Calculated properties

compound, symmetry, theory, result
orthorhombic Rb2Mg3GeP4, C222, PBEsol, Hill-averaged shear modulus G_H 16.42 GPa; E_Hill 40.81 GPa; Poisson's ratio (Hill) 0.243; longitudinal wave speed c_L in a polycrystal 4.067 km/s; transverse elastic wave velocity in the polycrystal 2.370 km/s; Debye temperature from elastic wave velocities 267.6 K
cubic Ta3W5, Im-3m, PET-MAD-S 1.6 (machine-learned potential), Hill-averaged shear modulus G_H 81.77 GPa; E_Hill 215.5 GPa; C11 299.8 GPa; C12 145.6 GPa; C44 85.05 GPa; Poisson's ratio (Hill) 0.318
cubic Cs2RuZnC6N6, Fm-3m, MACE-MPA-0 (machine-learned potential), Hill-averaged shear modulus G_H 7.49 GPa; E_Hill 21.55 GPa; C11 69.82 GPa; C12 53.70 GPa; C44 7.13 GPa; Poisson's ratio (Hill) 0.439
rhombohedral In4PAs2Sb, R3m, PET-OMAD-S (machine-learned potential), Hill-averaged shear modulus G_H 23.54 GPa; E_Hill 61.34 GPa; C11 86.88 GPa; C12 35.32 GPa; C13 31.35 GPa; C33 97.16 GPa
orthorhombic PbGeSiN4, Imma, PET-OMat-S (machine-learned potential), Hill-averaged shear modulus G_H 119.7 GPa; E_Hill 295.8 GPa; Poisson's ratio (Hill) 0.235; longitudinal wave speed c_L in a polycrystal 6.753 km/s; transverse elastic wave velocity in the polycrystal 3.974 km/s; Debye temperature from elastic wave velocities 582.8 K
hexagonal InAlO2, P63/mmc, PBEsol, Hill-averaged shear modulus G_H 94.76 GPa; E_Hill 237.3 GPa; C11 317.2 GPa; C12 88.33 GPa; C13 46.09 GPa; C33 446.9 GPa
Hg4MgS5, R3m, PET-MAD-S 1.6 (machine-learned potential), Hill-averaged shear modulus G_H 13.47 GPa; E_Hill 37.34 GPa; C11 77.60 GPa; C12 45.62 GPa; C13 40.62 GPa; C33 83.98 GPa
AlB4N5, I-4m2, PBEsol, Hill-averaged shear modulus G_H 267.9 GPa; E_Hill 633.3 GPa; C11 771.5 GPa; C12 36.35 GPa; C13 173.6 GPa
orthorhombic In4AlPN4, Imm2, PET-MAD-S 1.6 (machine-learned potential), Hill-averaged shear modulus G_H 54.26 GPa; E_Hill 142.1 GPa; max. Γ phonon freq. (computed cell) 664.0 cm⁻¹; ΔH_mix relative to In4AlP5 (Imm2) and In4AlN5 (Imm2) 98.43 meV per atom; Poisson's ratio (Hill) 0.309; empirical Vickers hardness estimate 8.194 GPa
Cd3Hg2S4Se, R3m, Stillinger-Weber (force field), Hill-averaged shear modulus G_H 31.83 GPa; E_Hill 81.59 GPa; C11 108.2 GPa; C12 40.66 GPa; C13 37.71 GPa; C33 111.9 GPa
NbPd2P2, P-3m1, PET-OMat-S (machine-learned potential), Hill-averaged shear modulus G_H 53.12 GPa; E_Hill 143.3 GPa; C11 232.4 GPa; C12 138.5 GPa; C13 121.2 GPa; C33 201.7 GPa
CdZn2SeTe2, P2, PBEsol, Hill-averaged shear modulus G_H 25.03 GPa; E_Hill 65.47 GPa; Poisson's ratio (Hill) 0.308; longitudinal wave speed c_L in a polycrystal 3.758 km/s; transverse elastic wave velocity in the polycrystal 1.979 km/s
monoclinic MoB3 (molybdenum triboride), C2/m, PET-OMat-S (machine-learned potential), Hill-averaged shear modulus G_H 187.4 GPa; E_Hill 457.1 GPa; Poisson's ratio (Hill) 0.220; longitudinal wave speed c_L in a polycrystal 9.179 km/s; transverse elastic wave velocity in the polycrystal 5.501 km/s; Debye temperature from elastic wave velocities 884.1 K
tetragonal W5Nb3, P-4m2, PBEsol, Hill-averaged shear modulus G_H 74.07 GPa; E_Hill 202.8 GPa; C11 483.6 GPa; C12 146.0 GPa; C13 148.6 GPa; C33 463.3 GPa
SnPtS4, Imma, PET-MAD-S 1.6 (machine-learned potential), Hill-averaged shear modulus G_H 29.28 GPa; E_Hill 72.81 GPa; Poisson's ratio (Hill) 0.243; longitudinal wave speed c_L in a polycrystal 3.975 km/s; transverse elastic wave velocity in the polycrystal 2.316 km/s; Debye temperature from elastic wave velocities 271.3 K
PbWO3, Pm-3m, PET-MAD-S 1.6 (machine-learned potential), Hill-averaged shear modulus G_H 58.13 GPa; E_Hill 159.4 GPa; C11 329.9 GPa; C12 143.2 GPa; C44 41.91 GPa; Poisson's ratio (Hill) 0.371